DFT results

* TlCu3Se2 (No. 12): HSE06 calculated min. direct gap 1.121 eV
* MAX-phase Ti2GaC, ε_biax = +3% in the (11-20) plane, all other strains zero: r2SCAN calculated band gap Eg 0.00 eV